{"formula": "CH2OH(ad) on a Ru(10-15) slab preloaded with 1.8 C5H4Et groups per nm²", "case": "surface cell area 1.69 nm²", "xc": "rev-vdW-DF2", "remark": "this method missed its lab check on clean surfaces; the clean surface's cell may differ in width", "weakening of adsorption relative to the clean surface (positive if weaker) [eV]": 0.30}
{"formula": "4H-SiC", "case": "P dopant on a C site, 4H, C(k) site, q = +1", "xc": "HSE06 (partly with r2SCAN force constants) + T-matrix", "remark": "not checked against measurements; the defect's scattering is probably a little low; a charged defect's resonance can depend on the cell's size", "f_res,min from the phonon scattering phase shifts, sharp or broad resonance [THz]": 7.5}
{"formula": "amorphous HfO2 on single-layer WSe2", "case": "interstitial H (charge +1; 1.7 Å into the amorphous HfO2 from the interface; nearest its centre are H at 0.0 Å, O at 1.0 Å and O at 2.0 Å) in a stack", "xc": "PBEsol on HSE06+D3(BJ) geometries", "remark": "atoms' shifts narrowly missed their lab check; one small model of the interface; includes a wider rearrangement of the stack", "initial-state contribution to the defect-induced O 1s binding-energy shift of an atom 2.8 Å from the defect's center [eV]": 0.22, "initial-state contribution to the defect-induced O 1s binding-energy shift of an atom 3.2 Å from the defect's center [eV]": 0.17, "defect-induced O 1s core-level binding energy shift (initial-state approximation, single atom at 3.3 Å from the defect centre, lower-valued of 2 groups there) [eV]": 0.17, "defect-induced O 1s core-level binding energy shift (initial-state approximation, single atom at 3.3 Å from the defect centre, higher-valued of 2 groups there) [eV]": 0.33, "initial-state contribution to the defect-induced O 1s binding-energy shift of an atom 3.4 Å from the defect's center [eV]": 0.14, "defect-induced O 1s core-level binding energy shift (initial-state approximation, single atom at 3.6 Å from the defect centre, lower-valued of 2 groups there) [eV]": 0.12}
{"formula": "(101) surface of α-cristobalite SiO2 bearing 2.4 trimethylsiloxy and 2.4 OH groups per square nanometer", "case": "Ga atom (bonded to 3 Cl, and to O of the surface) of intact adsorbed GaCl3, surface coverage 0.61 nm⁻²", "xc": "r2SCAN on r2SCAN+rVV10 geometries", "remark": "one of several forms of this termination", "ground-state Bader charge of Ga [e]": 1.66, "Bader atomic charge q(Ga) in the core-hole final state, hole charge counted [e]": 1.97, "Bader electrons gained by the adsorbate upon core-hole creation (overestimates the charge transfer)": 0.16}
{"formula": "ordered Ga0.875Al0.125As", "sg": "F-43m, #216", "case": "Pb dopant on an Al site, atomically ordered alloy", "xc": "DD-RSH-CAM", "remark": "this method missed its lab check on levels", "emission FWHM at 300 K for hole capture in charge state 0 [eV]": 0.22}
{"formula": "Nb_5 on fully CH3-terminated Si(111) (one CH3 on each top Si atom)", "case": "most stable configuration found, no reaction with the surface", "xc": "rev-vdW-DF2", "remark": "the same calculation in r2SCAN+rVV10 missed its lab check; may include a change of the surface itself; rests on an intact structure that is metastable against reacting with the surface; a cluster changed between flat and heaped in this method; the flat form isn't level", "formation energy per atom relative to the bulk metal [eV]": 3.00, "energy cost of dividing into two surface-bound clusters with 3 and 2 atoms [eV]": 5.63}
{"formula": "hydroxylated α-Al2O3(0001) with a bridging OH density of 15.3 nm⁻²", "case": "band of the bend of OH bonded to three Al (the higher in wavenumber of 2 such; one mode per cell) at the reacting site after the step O-SiMe3* + AlMe3 → O-AlMe2* + SiMe4 (earlier: SiMe3(NMe2) binds at O-H and loses NMe2 as HNMe2), cell area 1.4 nm²", "xc": "rev-vdW-DF2", "remark": "such values missed their lab check in r2SCAN+rVV10; the product may have lower forms", "ν̃_harm [1/cm]": 1240}
{"formula": "amorphous 3:1:1 indium-gallium-zinc oxide", "case": "O atom (neighbours In at 2.04 Å (which has 4 O), In at 2.12 Å (5 O), In at 2.15 Å (5 O); 2.58 Å from the defect) at an O vacancy (charge +2; the missing O was bonded to 3 In; nearest metals In at 2.4 Å, In at 2.5 Å, In at 3.0 Å, Zn at 3.1 Å and In at 3.2 Å), 1 eV line broadening, absolute energy scale set by the measured peak of ZnO", "xc": "r2SCAN with a full core hole", "remark": "not checked against measurements; a learned potential made the glass", "peak absorption cross section at the oxygen K edge (1st peak out of 2) [Mb]": 1.21, "O K-edge XANES peak height (absolute cross section, 2nd of 2 peaks) [Mb]": 0.73}